Task: estimate the DFT-LDA result for the (100) face of CaYZn₄ in #71 (6.6 Å slab).
Answer: WF 3.49 eV

Task: estimate the SevenNet-l3i5 (machine-learned potential) result for Ir2P3N in P21 (remark: doubtful: it relaxed to a cell whose proportions differ from the given one's by over 8%).
Answer: formation energy per atom -0.33 eV per atom